Simulation summary

[CCSD(T) with measured sublimation enthalpies] deposition of W(s) from WBr₅(g) and 5/2 CH₃CH(CH₃)OH(g), releasing 5/2 CH₃C(CH₃)O(g) and 5 HBr(g): reaction enthalpy at 298 K = 1.75 eV
[ωB97M(2) with measured sublimation enthalpies] reaction Cu(hfac)(vtms)(g) + Al(CH3)3(g) → Cu(s) + Al(hfac)(CH3)2(g) + vtms(g) + CH3(g), hfac: hexafluoroacetylacetonate, vtms: vinyltrimethylsilane, SiC5H12 (remark: the same calculation in ωB97M-V missed its lab check): reaction enthalpy at 298 K = 0.08 eV